Compound, Symmetry, Case, Theory, Remark, Result, expt.
bare Mo(110), -, "surface Mo atom (bonded to 10 Mo, and to Ru of the adsorbate; 0.1 Å above the adsorbate-free surface's top heavy atom; one of 4 alike) beside the adsorbed product of the step RuCp2 → Ru(C5H5)* + C5H5*, coverage 0.89 per nm²", RPBE ΔSCF on r²SCAN+rVV10 geometries, "its lab check passed, but had no case like this; the product may have lower forms", Fermi-referenced Mo 3d5/2 XPS binding energy calibrated to a single measured peak 227.78 eV; XPS chemical shift of Mo 3d5/2 from the substrate component -0.11 eV, -
TiN(001)/a-HfO2/TiN(001) MIM structure with 5.2 added oxygen atoms per nm², -, Hf atom (bonded to 7 O at 2.05 to 2.40 Å; 2.5 Å from the defect's centre; 3.5 Å into the amorphous HfO2 from the electrode's outer plane) at an O vacancy (2.1 Å into the amorphous HfO2 from the electrode's outer plane) in a stack, r2SCAN meta-GGA, "one small model of the interface; the stack has a lower, rebuilt form", ground-state net Bader charge on the hafnium atom 2.72 e; number of extra electrons on the core-ionised atom in bands within approximately 1 eV of the Fermi level 0.35, -
"initially bare α-quartz SiO2(0001), closed by siloxane bridges, after adsorbing 3.5 HF per nm²", -, 1.44 nm² cell, r²SCAN+rVV10, "a rebuilt layer, which a real surface needn't reach", "shift of the vacuum level from the unmodified surface, relative to the potential deep in the slab -0.36 eV", -
"polar orthorhombic Hf0.25Zr0.75O2 (S.G. 29, Pca21), 3.12% O site vacancies, uncompensated", -, "stress-free, one quasi-random Zr24Hf8O62 cell", GGA-PBEsol, not checked against measurements, lattice parameter a 5.247 angstrom; b-axis lattice parameter 5.044 angstrom; lattice parameter c 5.044 angstrom, -
InGaZnO4 (amorphous), -, "In atom (neighbours O at 2.08, 2.10, 2.11, 2.17, 2.24 and 2.31 Å; nearest metal Ga at 3.09 Å; 4.02 Å from the defect) at an O vacancy (charge +1; the missing O was bonded to 2 In and 1 Ga; nearest metals In at 2.1 Å, In at 2.2 Å, Ga at 3.0 Å, In at 3.2 Å and Ga at 3.5 Å)", HSE06 on r²SCAN geometries, not checked against measurements; a learned potential made the glass; it may ionize in a larger cell; this method's Ga and In couplings were 30 to 70% too small in two measured radicals; the isotropic part lacks core polarization; this form is never the stable one in HSE06, isotropic hyperfine constant A_iso of ¹¹⁵In 95.0 MHz; ¹¹⁵In hyperfine coupling tensor principal component (smallest in magnitude) 93.0 MHz; ¹¹⁵In hyperfine coupling tensor principal component (intermediate in magnitude) 93.0 MHz; principal ¹¹⁵In hyperfine coupling constant of greatest magnitude 100 MHz, -
third intermediate in the aqueous cleavage of the Si-O bond of SiF3-OSiH3 (a cluster model of SiO2) by water (helped by H2PO4⁻), -, "3 further explicit waters, etchant at 1 mol/L, associative path; at this point: adduct", ωB97M-V/SMD//B3LYP-D4, -, Si(central)–O(leaving) Wiberg index 0.40; IAO charge on the central Si atom 2.02 e; IAO partial charge of the leaving oxygen atom -0.87 e, -
interstitially dissolved O in the subsurface region of CoAl(110) terminated by Al and Co, -, "the most weakly bound atom of an adsorbed layer of 10.3 O atoms/nm² (7 per cell), with the others left on the surface, most stable site up to 2.15 Å deep", rev-vdW-DF2, "this method missed its lab check on pure metals; metastable, as a structure with another adatom moved lies lower; reference state: magnetic, but relaxed without spin", energy with respect to surface-adsorbed O 1.16 eV, -
hexagonal Y3NiAl3Ge2, #189, -, r2SCAN meta-GGA, -, lattice parameter a 6.937 angstrom; c 4.162 angstrom, "a = 6.948, c = 4.157 Å (ordered Fe2P-type variant)"
the reaction SiF3I* → SiF2I* + F* on Ni/Si-terminated NiSi(111), -, -, RPBE//rev-vdW-DF2, "only an estimate, as no saddle converged", transition-state energy relative to the gas-phase reactant 0.93 eV, -
isolated neutral B–B diatomic system, -, "lowest electronic state found, relative to the separate atoms", scalar-relativistic PBE0, not checked against measurements, E_int at R = 1.2 Å -0.512 eV; E_int at R = 1.3 Å -2.230 eV, -
free-standing (101) slab of tetragonal (P42/nmc) HfO2 with 6 cation layers, -, "indexed on a 3.6 × 3.6 × 5.2 Å cell, bare, doped with 1 Mg for Hf and 1 O vacancy per 45 Å² cell, dopants in the middle layers", one-shot HSE06 on r²SCAN+rVV10 orbitals and geometries, not checked against measurements; includes the doped film's leaving its phase, solution energy (taking up rock-salt MgO and giving off monoclinic HfO2) -0.434 eV per Mg, -
4H-SiC, P63mc, "He migration by the interstitial mechanism, path: the lowest for long-range travel within one plane, charge 0", HSE06 hybrid DFT, not checked against measurements, activation barrier for hopping 2.16 eV, -
(2×2)-O_fcc/Ir(111) at θ_O = 0.25, -, "surface O atom (bonded to H, and to Si of the adsorbate; 1.8 Å above the adsorbate-free surface's top heavy atom) beside reacted SiH3Cl (split into ClSi (on Ir and O), 2 × H (on Ir) and OH (with O from the slab, with no bond to the surface)), coverage 0.98 per nm²", PBEsol ΔSCF on r²SCAN+rVV10 geometries, "its lab check passed, but had no case like this; other products may be lower", Fermi-referenced O 1s XPS binding energy calibrated to a single measured peak 531.35 eV, -
lone Hf atom on free-standing graphene with a N–O alternately co-doped double vacancy (4 rim atoms substituted), -, -, RPBE on r²SCAN+rVV10 geometries, not checked against measurements; a trap on the path costs more to leave; leaving the opening costs more, "permeation barrier across the sheet, referenced to the landing site 2.68 eV", -
pašavaite (Pd3Pb2Te2), -, "r2SCAN structure, axes a < c < b", HSE06 + Boltzmann transport with a constant mean free path, the same calculation in r2SCAN missed its lab check, effective carrier density derived from the magnitude of the averaged Hall coefficient at 295 K 1.46 ×10²² cm⁻³; Hall-effect mobility at 295 K per nm of carrier mean free path 1.21 cm²/(V s), -
RuAl(110) + 16.0 Cl/nm² (adsorbed on the bare surface), -, 1.00 nm² cell, r²SCAN+rVV10, "a rebuilt layer, which a real surface needn't reach; from a provisional projection; r2SCAN+rVV10's magnetism here may be an artefact", "pre-modification mean ICOHP of the back bonds to Ru that survive, at surface Al that becomes bonded to 1 added Cl -1.89 eV; final-state average ICOHP of the unbroken back bonds to Ru of surface Al atoms having 1 added Cl neighbours -1.62 eV", -